First-principles data

formula; case; functional; remark; result
amorphous oxide with a metal composition of In:Ga:Zn = 2:3:1; "O atom (of a hydroxyl; neighbours Ga at 1.88 Å (which has 4 O), In at 2.15 Å (6 O); H at 0.975 Å; 0.98 Å from the defect) at interstitial H (charge +1; as a hydroxyl; nearest metals Ga at 2.4 Å, Ga at 2.6 Å, In at 2.7 Å, Ga at 2.8 Å and Ga at 3.0 Å)"; LAK on r²SCAN geometries; "such values missed their lab check; a learned potential made the glass; the sign means little, as η is near 1"; "NQCC C_Q for ¹⁷O 6.19 MHz; asymmetry η_Q of the quadrupole coupling tensor 0.98"
a-GaZnO (Ga:Zn = 2:1); "O atom (bonded to 2 Ga and 1 Zn; 2.85 Å from the defect) at interstitial H (charge -1; as H on metal; nearest metals Ga at 1.6 Å, Ga at 2.0 Å, Ga at 2.5 Å, Ga at 3.1 Å and Zn at 3.4 Å)"; LAK on r²SCAN geometries; "such values missed their lab check; a learned potential made the glass; usually not the lowest form at this charge"; NQCC C_Q for ¹⁷O 4.20 MHz
a-GaZnO (Ga:Zn = 1:2); "O atom (bonded to 2 Ga and 1 Zn; 3.61 Å from the defect) at an O vacancy (charge 0; the missing O was bonded to 1 Ga and 3 Zn; nearest metals Ga at 1.4 Å, Zn at 2.0 Å, Zn at 2.4 Å, Zn at 2.5 Å and Ga at 3.4 Å)"; r2SCAN; "such values missed their lab check; a learned potential made the glass; includes a lasting rearrangement of the glass"; "NQCC C_Q for ¹⁷O 5.93 MHz; asymmetry η_Q of the quadrupole coupling tensor 0.37"
amorphous oxide with a metal composition of In:Ga:Zn = 2:1:3; O atom (bonded to 2 In and 1 Zn at 1.89 to 2.10 Å), defect-free, melt-quenched sample 7; HSE06 on r²SCAN geometries; "such values missed their lab check; a learned potential made the glass"; NQCC C_Q for ¹⁷O 4.84 MHz
amorphous oxide with a metal composition of In:Ga:Zn = 1:3:6; "O atom (bonded to 1 Ga and 2 Zn; 3.14 Å from the defect) at an O vacancy holding one H (charge +1; as H on metal; the missing O was bonded to 1 Ga and 3 Zn; nearest metals Zn at 1.6 Å, Ga at 2.3 Å, Zn at 2.5 Å, Ga at 3.0 Å and Zn at 3.2 Å)"; HSE06 on r²SCAN geometries; "such values missed their lab check; a learned potential made the glass"; NQCC C_Q for ¹⁷O -5.30 MHz
a-InZnO (In:Zn = 1:2); "O atom (bonded to 2 In and 2 Zn; 3.36 Å from the defect) at interstitial H (charge -1; as a hydroxyl; nearest metals Zn at 2.5 Å, In at 2.8 Å, Zn at 2.9 Å, Zn at 3.1 Å and In at 3.1 Å)"; HSE06 on r²SCAN geometries; "such values missed their lab check; a learned potential made the glass; it may ionize in a larger cell; metals trap two of the electrons, and in HSE06 such forms are almost never as stable as charge +1"; NQCC C_Q for ¹⁷O 4.87 MHz
amorphous In-Ga-Zn oxide (In:Ga:Zn = 1:4:1); "O atom (bonded to 2 In, 1 Ga and 1 Zn; 3.00 Å from the defect) at an O vacancy holding one H (charge +1; as H on metal; the missing O was bonded to 1 In, 2 Ga and 1 Zn; nearest metals Ga at 1.8 Å, In at 2.3 Å, Ga at 2.8 Å, Zn at 2.9 Å and Zn at 3.2 Å)"; LAK on r²SCAN geometries; "such values missed their lab check; a learned potential made the glass"; NQCC C_Q for ¹⁷O 1.15 MHz
amorphous In-Ga-Zn oxide (In:Ga:Zn = 5:1:6); O atom (bonded to 1 In, 1 Ga and 2 Zn at 1.90 to 2.18 Å), defect-free, quenched sample 5; r2SCAN; "such values missed their lab check; a learned potential made the glass"; "NQCC C_Q for ¹⁷O 2.68 MHz; asymmetry η_Q of the quadrupole coupling tensor 0.10"
a-InZnO (In:Zn = 5:1); "O atom (bonded to 4 In; 3.15 Å from the defect) at interstitial H (charge -1; as H on metal; nearest metals In at 1.8 Å, In at 2.3 Å, In at 2.4 Å, In at 3.6 Å and In at 3.7 Å)"; HSE06 on r²SCAN geometries; "such values missed their lab check; a learned potential made the glass; usually not the lowest form at this charge; includes a lasting rearrangement of the glass"; NQCC C_Q for ¹⁷O 1.15 MHz
amorphous In-Ga-Zn oxide (In:Ga:Zn = 3:1:1); "O atom (bonded to 1 In and 2 Ga; 2.43 Å from the defect) at an O vacancy (charge +2; the missing O was bonded to 1 In, 1 Ga and 1 Zn; nearest metals In at 2.1 Å, Ga at 2.1 Å, Zn at 2.4 Å, In at 3.2 Å and Ga at 3.3 Å)"; LAK on r²SCAN geometries; "such values missed their lab check; a learned potential made the glass"; NQCC C_Q for ¹⁷O 5.19 MHz
amorphous oxide with a metal composition of In:Ga:Zn = 10:1:1; "O atom (bonded to 4 In; 2.92 Å from the defect) at an O vacancy holding one H (charge +1; as H on metal; the missing O was bonded to 3 In and 1 Ga; nearest metals Ga at 1.9 Å, In at 2.3 Å, In at 2.5 Å, In at 2.8 Å and In at 3.5 Å)"; LAK on r²SCAN geometries; "such values missed their lab check; a learned potential made the glass"; NQCC C_Q for ¹⁷O 2.13 MHz
amorphous oxide with a metal composition of In:Ga:Zn = 2:1:2; "O atom (bonded to 1 In and 2 Ga; 3.09 Å from the defect) at an O vacancy holding one H (charge +1; as H on metal; the missing O was bonded to 2 Ga and 1 Zn; nearest metals Ga at 1.7 Å, Zn at 2.1 Å, Ga at 2.8 Å, Zn at 2.9 Å and In at 3.4 Å)"; HSE06 on r²SCAN geometries; "such values missed their lab check; a learned potential made the glass; includes a lasting rearrangement of the glass"; NQCC C_Q for ¹⁷O 5.63 MHz
amorphous Ga2O3; "O atom (bonded to 3 Ga; 2.75 Å from the defect) at interstitial H (charge +1; as a hydroxyl; nearest metals Ga at 2.4 Å, Ga at 2.4 Å, Ga at 2.5 Å, Ga at 2.5 Å and Ga at 2.6 Å)"; HSE06 on r²SCAN geometries; "such values missed their lab check; a learned potential made the glass"; NQCC C_Q for ¹⁷O 5.51 MHz
amorphous oxide with a metal composition of In:Ga:Zn = 1:1:4; "O atom (bonded to 2 In, 1 Ga and 1 Zn; 2.92 Å from the defect) at an O vacancy (charge 0; the missing O was bonded to 2 In and 2 Zn; nearest metals In at 1.5 Å, Zn at 1.8 Å, Zn at 2.2 Å, Ga at 3.0 Å and In at 3.1 Å)"; r2SCAN; "such values missed their lab check; a learned potential made the glass"; "NQCC C_Q for ¹⁷O -1.71 MHz; asymmetry η_Q of the quadrupole coupling tensor 0.84"
amorphous In-Ga-Zn oxide (In:Ga:Zn = 1:3:2); "O atom (bonded to 1 In, 1 Ga and 1 Zn; 2.94 Å from the defect) at an O vacancy with one H 3.8 Å away (charge -1; as H on metal; the missing O was bonded to 3 Ga; the metals nearest to the vacant site are Ga at 1.4 Å, In at 2.1 Å, Zn at 2.4 Å, Ga at 3.3 Å and Ga at 3.4 Å)"; HSE06 on r²SCAN geometries; "such values missed their lab check; a learned potential made the glass; metals trap two of the electrons, and in HSE06 such forms are almost never as stable as charge +1"; NQCC C_Q for ¹⁷O 5.33 MHz
amorphous In-Ga oxide (In:Ga = 1:5); "O atom (bonded to 3 Ga; 2.39 Å from the defect) at interstitial H (charge -1; as H on metal; nearest metals Ga at 1.6 Å, Ga at 1.9 Å, Ga at 2.6 Å, Ga at 2.9 Å and Ga at 3.0 Å)"; LAK on r²SCAN geometries; "such values missed their lab check; a learned potential made the glass; usually not the lowest form at this charge"; NQCC C_Q for ¹⁷O 4.57 MHz
a-GaZnO (Ga:Zn = 1:5); "O atom (bonded to 2 Ga and 1 Zn; 3.52 Å from the defect) at an O vacancy holding one H (charge +1; as H on metal; the missing O was bonded to 1 Ga and 3 Zn; nearest metals Ga at 1.8 Å, Zn at 2.1 Å, Zn at 2.6 Å, Zn at 2.8 Å and Ga at 3.2 Å)"; LAK on r²SCAN geometries; "such values missed their lab check; a learned potential made the glass"; NQCC C_Q for ¹⁷O 5.15 MHz
a-InGaO (In:Ga = 1:1); O atom (bonded to 2 In and 1 Ga at 1.84 to 2.17 Å), defect-free, melt-quenched sample 5; HSE06 on r²SCAN geometries; "such values missed their lab check; a learned potential made the glass"; NQCC C_Q for ¹⁷O 6.44 MHz
a-InZnO (In:Zn = 2:1); "O atom (bonded to 2 In and 1 Zn; 2.63 Å from the defect) at an O vacancy holding one H (charge +1; as H on metal; the missing O was bonded to 3 In and 1 Zn; nearest metals In at 2.1 Å, Zn at 2.4 Å, In at 2.6 Å, In at 2.7 Å and In at 3.0 Å)"; LAK on r²SCAN geometries; "such values missed their lab check; a learned potential made the glass; includes a lasting rearrangement of the glass"; NQCC C_Q for ¹⁷O -2.33 MHz
amorphous oxide with a metal composition of In:Ga:Zn = 4:2:3; "O atom (bonded to 3 In; to 3 In and 1 Zn without the defect; 2.76 Å from the defect) at an O vacancy holding two H (charge 0; as two H on metals; the missing O was bonded to 1 In, 1 Ga and 2 Zn; nearest metals Ga at 1.6 Å, Zn at 1.9 Å, In at 2.5 Å, Zn at 2.7 Å and Zn at 3.4 Å)"; r2SCAN; "such values missed their lab check; a learned potential made the glass"; "NQCC C_Q for ¹⁷O 4.40 MHz; asymmetry η_Q of the quadrupole coupling tensor 0.59"
amorphous In-Zn oxide (In:Zn = 1:1); O atom (bonded to 3 In and 2 Zn at 2.09 to 2.32 Å), defect-free, quenched sample 6; HSE06 on r²SCAN geometries; "such values missed their lab check; a learned potential made the glass"; NQCC C_Q for ¹⁷O 1.05 MHz
amorphous In-Ga-Zn oxide (In:Ga:Zn = 2:1:1); "O atom (bonded to 3 In; 3.44 Å from the defect) at an O vacancy (charge +2; the missing O was bonded to 2 In and 1 Ga; nearest metals In at 2.0 Å, In at 2.3 Å, Ga at 2.5 Å, In at 3.1 Å and In at 3.4 Å)"; HSE06 on r²SCAN geometries; "such values missed their lab check; a learned potential made the glass; includes a lasting rearrangement of the glass"; NQCC C_Q for ¹⁷O 4.94 MHz
a-GaZnO (Ga:Zn = 1:1); "O atom (bonded to 1 Ga and 3 Zn; 2.73 Å from the defect) (the higher in coupling of 2 such) at an O vacancy (charge +2; the missing O was bonded to 2 Ga and 2 Zn; nearest metals Ga at 1.8 Å, Ga at 2.0 Å, Zn at 2.1 Å, Zn at 2.6 Å and Zn at 3.4 Å)"; r2SCAN; "such values missed their lab check; a learned potential made the glass"; "NQCC C_Q for ¹⁷O -2.56 MHz; asymmetry η_Q of the quadrupole coupling tensor 0.80"
amorphous oxide with a metal composition of In:Ga:Zn = 1:2:1; O atom (bonded to 1 In, 2 Ga and 1 Zn at 1.88 to 2.32 Å), defect-free, melt-quenched sample 7; HSE06 on r²SCAN geometries; "such values missed their lab check; a learned potential made the glass"; NQCC C_Q for ¹⁷O 3.32 MHz
a-InZnO (In:Zn = 1:5); "O atom (bonded to 1 In and 3 Zn; 3.19 Å from the defect) at an O vacancy (charge 0; the missing O was bonded to 1 In and 3 Zn; nearest metals Zn at 1.5 Å, Zn at 2.0 Å, Zn at 2.4 Å, In at 2.5 Å and Zn at 3.1 Å)"; r2SCAN; "such values missed their lab check; a learned potential made the glass"; "NQCC C_Q for ¹⁷O 1.60 MHz; asymmetry η_Q of the quadrupole coupling tensor 0.50"
a-InGaO (In:Ga = 3:1); O atom (bonded to 3 In and 1 Ga at 1.87 to 2.38 Å), defect-free, melt-quenched sample 8; r2SCAN; "such values missed their lab check; a learned potential made the glass"; "NQCC C_Q for ¹⁷O 4.35 MHz; asymmetry η_Q of the quadrupole coupling tensor 0.22"
amorphous In-Ga oxide (In:Ga = 1:2); "O atom (bonded to 1 In and 2 Ga; 1.69 Å from the defect) at interstitial H (charge +1; as a hydroxyl; nearest metals Ga at 2.3 Å, In at 2.6 Å, In at 2.6 Å, Ga at 2.7 Å and Ga at 2.7 Å)"; r2SCAN; "such values missed their lab check; a learned potential made the glass"; "NQCC C_Q for ¹⁷O 3.82 MHz; asymmetry η_Q of the quadrupole coupling tensor 0.40"
In2O3 in the amorphous state; O atom (bonded to 4 In at 2.09 to 2.27 Å) (the higher in coupling of 2 such), defect-free, melt-quenched sample 7; r2SCAN; "such values missed their lab check; a learned potential made the glass"; "NQCC C_Q for ¹⁷O 4.29 MHz; asymmetry η_Q of the quadrupole coupling tensor 0.44"
amorphous In-Zn oxide (In:Zn = 1:3); "O atom (bonded to 4 Zn; 3.01 Å from the defect) at interstitial H (charge -1; as H on metal; nearest metals Zn at 1.6 Å, Zn at 1.9 Å, In at 2.2 Å, Zn at 3.0 Å and Zn at 3.1 Å)"; LAK on r²SCAN geometries; "such values missed their lab check; a learned potential made the glass; usually not the lowest form at this charge"; NQCC C_Q for ¹⁷O -1.79 MHz
amorphous oxide with a metal composition of In:Ga:Zn = 4:1:1; O atom (bonded to 4 In at 2.03 to 2.58 Å), defect-free, melt-quenched sample 6; HSE06 on r²SCAN geometries; "such values missed their lab check; a learned potential made the glass"; NQCC C_Q for ¹⁷O 2.22 MHz
amorphous oxide with a metal composition of In:Ga:Zn = 1:1:2; "O atom (bonded to 1 In and 3 Zn; 2.78 Å from the defect) at an O vacancy holding two H (charge 0; as two H on metals; the missing O was bonded to 2 In and 2 Zn; nearest metals Zn at 1.8 Å, In at 2.2 Å, In at 2.4 Å, Zn at 2.6 Å and Ga at 3.3 Å)"; HSE06 on r²SCAN geometries; "such values missed their lab check; a learned potential made the glass"; NQCC C_Q for ¹⁷O 3.11 MHz
amorphous phase of InGaZnO4 (3 K/ps quench); "O atom (bonded to 3 In and 1 Zn; 3.84 Å from the defect) at interstitial H (charge +1; as a hydroxyl; nearest metals Ga at 2.3 Å, Ga at 2.6 Å, In at 2.8 Å, Zn at 2.9 Å and In at 3.0 Å)"; r2SCAN; "such values missed their lab check; a learned potential made the glass; includes a lasting rearrangement of the glass; the sign means little, as η is near 1"; "NQCC C_Q for ¹⁷O -1.82 MHz; asymmetry η_Q of the quadrupole coupling tensor 0.94"